Calculated properties

HSE06 predicts that Br on the O site (BrO) in non-crystalline Si-N-O (40 at.% N and 20 at.% O, balance Si) (mean across sites) (remark: this method missed its lab check in oxides; a learned potential made the glass; only 2 of 6 sites gave a value) has an E<sub>vert</sub>(+1→0) referenced to the valence band maximum of 4.23 eV, an unrelaxed charge transition level, energy below E<sub>CBM</sub>, +1 → 0 in the +1 geometry of 0.40 eV, an E<sub>vert</sub>(-1→0) referenced to the valence band maximum of 1.17 eV and an unrelaxed charge transition level, energy below E<sub>CBM</sub>, -1 → 0 in the -1 geometry of 3.79 eV.
HSE06 predicts that interstitial C (C<sub>i</sub>) in non-crystalline O-Hf-Si (16.7 at.% Hf and 16.7 at.% Si, balance O) (mean across sites) (remark: this method missed its lab check; a learned potential made the glass; only 1 of 6 sites gave a value) has an E<sub>vert</sub>(+2→+3) referenced to the valence band maximum of -0.48 eV and an unrelaxed charge transition level, energy below E<sub>CBM</sub>, +2 → +3 in the +2 geometry of 6.42 eV.
HSE06 gives interstitial N (N<sub>i</sub>) in non-crystalline O-Al (40 at.% Al, balance O) (mean across sites) (remark: this method missed its lab check; a learned potential made the glass; only 1 of 6 sites gave a value) an E<sub>vert</sub>(0→+1) referenced to the valence band maximum of -0.04 eV and an unrelaxed charge transition level, energy below E<sub>CBM</sub>, 0 → +1 in the 0 geometry of 5.35 eV.
HSE06 predicts that W on the Al site (WAl) in non-crystalline O-Al-Si (25 at.% Al and 12.5 at.% Si, balance O) (mean across sites) (remark: this method missed its lab check; a learned potential made the glass; HSE06 spreads holes too much in silica) has an E<sub>vert</sub>(0→+1) referenced to the valence band maximum of 1.82 eV, an unrelaxed charge transition level, energy below E<sub>CBM</sub>, 0 → +1 in the 0 geometry of 3.92 eV, an E<sub>vert</sub>(-1→0) referenced to the valence band maximum of 2.97 eV and an unrelaxed charge transition level, energy below E<sub>CBM</sub>, -1 → 0 in the -1 geometry of 2.77 eV.
HSE06 predicts that H on the N site (HN) in non-crystalline Al-N (50 at.% N, balance Al) (mean across sites) (remark: this method missed its lab check in oxides; a learned potential made the glass; only 1 of 6 sites gave a value) has an E<sub>vert</sub>(+2→+1) referenced to the valence band maximum of 3.08 eV, an unrelaxed charge transition level, energy below E<sub>CBM</sub>, +2 → +1 in the +2 geometry of 0.52 eV, an E<sub>vert</sub>(-1→0) referenced to the valence band maximum of 2.86 eV and an unrelaxed charge transition level, energy below E<sub>CBM</sub>, -1 → 0 in the -1 geometry of 0.75 eV.
HSE06 gives Bi on Si's site in amorphous SiO2 (mean over sites) (remark: this method missed its lab check; a learned potential made the glass; HSE06 spreads holes too much in silica) an E<sub>vert</sub>(-1→0) referenced to the valence band maximum of 1.72 eV, an unrelaxed charge transition level, energy below E<sub>CBM</sub>, -1 → 0 in the -1 geometry of 5.76 eV, an E<sub>vert</sub>(-2→-1) referenced to the valence band maximum of 5.87 eV and an unrelaxed charge transition level, energy below E<sub>CBM</sub>, -2 → -1 in the -2 geometry of 1.63 eV.
HSE06 predicts that a N vacancy (VN) in non-crystalline O-Si-N (36.4 at.% Si and 18.2 at.% N, balance O) (mean across sites) (remark: this method missed its lab check in oxides; a learned potential made the glass; HSE06 spreads holes too much in silica) has an E<sub>vert</sub>(+2→+1) referenced to the valence band maximum of 3.04 eV, an unrelaxed charge transition level, energy below E<sub>CBM</sub>, +2 → +1 in the +2 geometry of 2.54 eV, an E<sub>vert</sub>(0→+1) referenced to the valence band maximum of 0.57 eV, an unrelaxed charge transition level, energy below E<sub>CBM</sub>, 0 → +1 in the 0 geometry of 4.85 eV, an E<sub>vert</sub>(0→-1) referenced to the valence band maximum of 5.16 eV and an unrelaxed charge transition level, energy below E<sub>CBM</sub>, 0 → -1 in the 0 geometry of 0.26 eV.
HSE06 gives Sn on the Zn site (SnZn) in non-crystalline O-In-Ga-Zn (14.3 at.% In, 14.3 at.% Ga and 14.3 at.% Zn, balance O) (mean across sites) (remark: this method missed its lab check; a learned potential made the glass; only 1 of 6 sites gave a value) an E<sub>vert</sub>(+1→+2) referenced to the valence band maximum of 1.26 eV and an unrelaxed charge transition level, energy below E<sub>CBM</sub>, +1 → +2 in the +1 geometry of 1.25 eV.